Simulation summary

Task: estimate the DD-r2SCAN result for the vacancy–magnesium complex (V_C–Mg_C) in diamond (carbon) (spin magnetic moments of 1 and 0 μB in charge states +1 and 0, respectively) (remark: the spin is unsure; may be a broken-symmetry spin state; such barriers missed their lab check, and real ones can be far lower).
Answer: Marcus capture barrier (hole capture at charge 0) 0.19 eV

Q: What does DD-r2SCAN give for the vacancy–carbon complex (V_O–C_O) in corundum (alumina) (spin-polarized, total moment 1 μB at charge state +1 and 0 μB at charge state 0, not the lowest-energy structure but a metastable one at charge state +1) (remark: such barriers missed their lab check, and real ones can be far lower)?
A: The Marcus capture barrier (electron capture at charge +1) is 2.45 eV.

Task: estimate the HSE06 result for Cd on Sn's site in rutile SnO2 (P42/mnm) (net spin 2 μB at charge 0 and 1 μB at charge -1) (remark: the carrier changes its orbital on the way; such barriers missed their lab check, and real ones can be far lower).
Answer: Marcus capture barrier (electron capture at charge 0) 0.77 eV, classical capture barrier from the configuration-coordinate curves (hole capture at charge -1) 0.05 eV and Marcus capture barrier (hole capture at charge -1) 0.04 eV

Task: estimate the DD-r2SCAN result for a vacancy of Ga next to interstitial H in β-Ga2O3 (C2/m) (on the Ga site with 4 O neighbours at a mean 1.84 Å, net spin 1 μB at charge -1 and 0 μB at charge -2, in a metastable form at charge -2) (remark: the host also self-traps holes; such barriers missed their lab check, and real ones can be far lower).
Answer: Marcus capture barrier (hole capture at charge -2) 0.54 eV

Q: What does r2SCAN give for substitutional vanadium on the titanium site in antiferrodistortive strontium titanate (spin magnetic moments of 0 and 1 μB in charge states +1 and 0, respectively) (remark: the carrier changes its orbital on the way; depends on the cell's size; may include a distortion of the host itself; such barriers missed their lab check, and real ones can be far lower)?
A: The Marcus capture barrier (electron capture at charge +1) is 0.02 eV, the classical capture barrier from the configuration-coordinate curves (hole capture at charge 0) is 0.23 eV and the Marcus capture barrier (hole capture at charge 0) is 0.18 eV.

Task: estimate the HISS result for Ga on Si's site next to interstitial Mn in diamond cubic Si (Fd-3m) (net spin 5 μB at charge +1 and 4 μB at charge 0) (remark: such barriers missed their lab check, and real ones can be far lower).
Answer: Marcus capture barrier (electron capture at charge +1) 0.08 eV

Q: What does HSE06 give for substitutional nitrogen on the oxygen site (N_O) in A-type lanthanum oxide (spin-polarized, total moment 1 μB at charge state +6 and 0 μB at charge state +5, not the lowest-energy structure but a metastable one at charge state +5) (remark: it has rearranged away from the named sites; one charge is never the lowest (negative U); an unsure charge correction; the host also self-traps holes; from an extrapolated curve; such barriers missed their lab check, and real ones can be far lower)?
A: The Marcus capture barrier (hole capture at charge +5) is 0.14 eV.

Task: estimate the r2SCAN result for substitutional technetium on the magnesium site (Tc_Mg) in MgO (magnesium oxide) (spin magnetic moments of 2 and 1 μB in charge states +1 and 0, respectively) (remark: the carrier changes its orbital on the way; such barriers missed their lab check, and real ones can be far lower).
Answer: Marcus capture barrier (electron capture at charge +1) 0.27 eV and Marcus capture barrier (hole capture at charge 0) 1.11 eV